First-principles data

| Crystal | Symmetry | System | Functional | Average phonon broadening relative to mode frequency at 600 K from the BTE with the HSE06 hybrid functional [%] |
|---|---|---|---|---|
| Ag2GeS3 | Cmc21, No. 36 | temperature: 600 | Boltzmann equation in the hybrid HSE06 | 20.83 |